Simulation summary

Compound, Symmetry, System, Method, Remark, Result
monoclinic C₅H₆O₆U, #14, -, r²SCAN+rVV10, -, E_exf 14.5 meV/Å^2; E_exf 34 meV atom⁻¹; depth of the monolayer valence band maximum below the vacuum level 7.76 eV
cubic ordered Mg₀.₇₅Hg₀.₂₅S, #215, substitutional lithium on the mercury site, r²SCAN with HSE06 band edges, -, luminescence band width at 300 K for capture of an electron by the defect with charge 0 0.51 eV
2H-AlN, -, complex formed by substitutional boron on the aluminum site and substitutional zirconium on the aluminum site, HSE06 hybrid DFT, -, Eb (> 0 is attractive) for B_{Al}[+1] + Zr_{Al}[+1] -> (B_{Al}-Zr_{Al})[+2] -0.15 eV; Eb (> 0 is attractive) for B_{Al}[0] + Zr_{Al}[+1] -> (B_{Al}-Zr_{Al})[+1] 0.17 eV; Eb (> 0 is attractive) for B_{Al}[0] + Zr_{Al}[0] -> (B_{Al}-Zr_{Al})[0] 0.44 eV; Eb (> 0 is attractive) for B_{Al}[0] + Zr_{Al}[−1] -> (B_{Al}-Zr_{Al})[−1] 0.64 eV
orthorhombic Sr₂ZnHfS₅ (strontium zinc hafnium sulfide), #36, "(010)-oriented surface, top layer a half-occupied layer of S, then Zn, S, Sr, Sr, S, S and Hf, from the bulk band edges", HSE06 hybrid DFT, -, VBM depth below vacuum 6.86 eV
6H-RbMgF₃, -, "substitutional barium on the rubidium site, 2b site (0, 0, 0.25), under growth conditions most favorable to the defect", r²SCAN with HSE06 band edges, further charges may be stable, formation energy (EF = Eg/2) -2.32 eV
wurtzite-derived Mg2SbN3, Cmc21, "V on Mg's site, in equilibrium with the phases into which the crystal would decompose", r²SCAN with HSE06 band edges, further charges may be stable, formation energy (EF = Eg/2) 2.10 eV
alpha-quartz SiO₂, -, complex formed by substitutional zirconium on the silicon site and the potassium interstitial, PBE0, -, Eb (> 0 is attractive) for Zr_{Si}[0] + Kᵢ[+1] -> (Zr_{Si}-Kᵢ)[+1] 0.21 eV
β-Ga₂O₃, -, complex formed by substitutional calcium on the gallium site and a vacant gallium site, HSE06 hybrid DFT, Ca_Ga–v_Ga can rearrange into a lower defect, spin magnetic moment in the -1 charge state 1 μB
zinc-blende GaAs, F-43m, Cu on Ga's site next to Ga on As's site, HSE06 hybrid DFT, Cu_Ga–Ga_As(+2) can rearrange into a lower defect; Cu_Ga–Ga_As can rearrange into a lower defect, metastable double donor level (+1/+2) above Ev 0.70 eV; metastable double donor level (+1/+2) below Ec 0.65 eV
Fe7Al, I4/mmm, dilute Sn solute, r2SCAN meta-GGA, it replaces Al, dissolution energy at saturation 0.37 eV; volume change 7.5 Å³ per solute atom
Bi3FeO6, Cmc21, "(100) surface, ending in Bi over O", r²SCAN+U, -, isotropic surface stress f (tensile positive) 1.2 N/m
rhombohedral Tm₆UO₁₂ (thulium uranium oxide), #148, uranium-on-thulium antisite defect, r²SCAN with HSE06 band edges, further charges may be stable; 4f levels left out, triple donor level (+2/+3) above Ev 1.64 eV; triple donor level (+2/+3) below Ec 2.08 eV; double donor level (+1/+2) above Ev 3.22 eV; double donor level (+1/+2) below Ec 0.50 eV
orthorhombic Ba₂OSe, #31, "interstitial selenium, in the growth regime where the defect forms most readily", r²SCAN+rVV10 with HSE06 band edges, further charges may be stable, formation energy (EF = Eg/2) 1.28 eV
beta-SnS, #63, "(111)-oriented surface, top layer SnS, then SnS", r²SCAN+rVV10, -, perpendicular relaxation of the outermost sulfur atoms away from the slab's central plane -0.06 Å; perpendicular relaxation of the outermost tin atoms away from the slab's central plane -0.11 Å
CdₓZn₁₋ₓSe (x = 0.371), #216, chemically disordered alloy, HSE06 hybrid DFT, -, calculated bandgap energy 2.03 eV
monoclinic CuZnF₄ (copper zinc fluoride), #15, "(010)-oriented surface, top layer 4 F, then Zn", r2SCAN meta-GGA, -, calculated electronic band gap of the surface 2.06 eV
AgMg2InS4, I-42m, Mg on In's site, DD-RSH-CAM, -, transition level (−1/+1) above Ev 1.18 eV; transition level (−1/+1) below Ec 2.44 eV
Cs2RbInP2, Ibam, Cs vacancy, r²SCAN+rVV10 with HSE06 band edges, further charges may be stable, acceptor level (−1/0) above Ev 0.35 eV; acceptor level (−1/0) below Ec 1.21 eV
marcasite-type FeSe₂, #58, "substitutional nitrogen on the selenium site, in the growth regime where the defect forms most readily", r²SCAN with HSE06 band edges, further charges may be stable, defect formation energy at the valence band maximum (q = +1) 3.57 eV; defect formation energy at the valence band maximum (q = 0) 4.24 eV; defect formation energy at the valence band maximum (q = -1) 5.18 eV
Cd2OSe, I-42d, interstitial O, r²SCAN with HSE06 band edges, -, number of unpaired electrons (q = +2) 0.00; number of unpaired electrons (q = +1) 1; number of unpaired electrons (q = 0) 0.00
Mg2HgS3, Fdd2, "Mg vacancy, site 8a at 0 0 0", r²SCAN with HSE06 band edges, further charges may be stable, transition level (+2/+4) above Ev 0.47 eV; transition level (+2/+4) below Ec 2.28 eV; transition level (0/+2) above Ev 1.02 eV; transition level (0/+2) below Ec 1.73 eV; transition level (−2/0) above Ev 1.46 eV; transition level (−2/0) below Ec 1.29 eV
polar orthorhombic HfO₂, #29, complex formed by substitutional silicon on the hafnium site and substitutional zirconium on the hafnium site, r2SCAN meta-GGA, -, Eb (> 0 is attractive) for Si_{Hf}[+1] + Zr_{Hf}[0] -> (Si_{Hf}-Zr_{Hf})[+1] 0.03 eV; Eb (> 0 is attractive) for Si_{Hf}[0] + Zr_{Hf}[0] -> (Si_{Hf}-Zr_{Hf})[0] 0.02 eV; Eb (> 0 is attractive) for Si_{Hf}[−1] + Zr_{Hf}[0] -> (Si_{Hf}-Zr_{Hf})[−1] 0.03 eV; Eb (> 0 is attractive) for Si_{Hf}[−2] + Zr_{Hf}[0] -> (Si_{Hf}-Zr_{Hf})[−2] 0.05 eV
LiSbF6, R-3, "(01-12) surface, ending in F over 2 F, from the bulk band edges", HSE06 hybrid DFT, -, EA 4.67 eV
cubic LaInF₆ (lanthanum indium fluoride), #225, "(210)-oriented surface, top layer F, then F, F, LaInF₂ and F, from the bulk band edges", HSE06 hybrid DFT, -, VBM depth below vacuum 11.82 eV